PtSi2As2 (P21) was studied in DD-RSH-CAM with spin-orbit coupling, where its calculated electronic band gap equals 0.78 eV.

Within HSEsol, TaFrCl₆ (F4̄3m) is found to have a calculated electronic band gap of 4.10 eV.

Within r2SCAN+U, CoF2 (P42/mnm) is found to have a FM stabilisation energy with both spin configurations on a common structure of -12.3 meV per magnetic atom, a change in E_AFM − EFM per 1% volume expansion of 0.28 meV per magnetic atom, a relative volume excess of the ferromagnetic state over the antiparallel spin state of 0.11 % and a moment magnitude with parallel spin alignment relative to that with antiparallel alignment of 1.00.

Within r2SCAN+rVV10, In₂Po₂Te (Imm2) is found to have a formation energy from the elements of -0.31 eV/atom.

V₂SiS (P6̄m2) was studied in DFT-PBE, where its elastic shear modulus equals 96 GPa and its Young's modulus of elasticity equals 242 GPa.

Within DFT-r2SCAN, Ni₃BeS₄ (P4̄m2) is found to have a volume per atom of 15.4 Å3/atom.

TaBS₄ (I222) was studied in DFT-HSE06, where its calculated electronic band gap equals 2.43 eV.

Within DFT-PBE, Na₄TeO₅ (C2/c) is found to have a calculated electronic band gap of 1.63 eV.

Within DFT-HSE06, nickel diphosphide (I4/mmm) is found to have a calculated electronic band gap of 0.67 eV. Experiment gives NiP2 (C2/c) an optical gap of 0.73 eV (298 K).

Li₂NaAs (P3̄m1) was studied in r2SCAN+rVV10, where its mass density equals 2.51 g/cm3, its decomposition energy (negative if stable) equals 8 meV per atom and its energy of cohesion equals 2.58 eV/atom.

NSe₂Cl₃ (P1̄) was studied in r2SCAN+D4, where its formation energy from the elements equals -0.06 eV/atom.

Within DFT-r2SCAN, ScTi2Se4 (Cmmm) is found to have a volume per atom of 21.4 Å3/atom.

Within DFT-PBE, BePO2F3 (I212121) is found to have a volume per atom of 17.5 Å3/atom.

Within DFT-PBE, Al₂IrLaAs (I4mm) is found to have a formation energy from the elements of -0.95 eV/atom.

Within DFT-r2SCAN, VMnCoN₃ (Cc) is found to have a volume per atom of 11.2 Å3/atom.

Bi₂Yb₂Ba₂O (I4/mmm) was studied in r2SCAN+rVV10, where its elastic shear modulus equals 28 GPa and its Young's modulus of elasticity equals 70 GPa.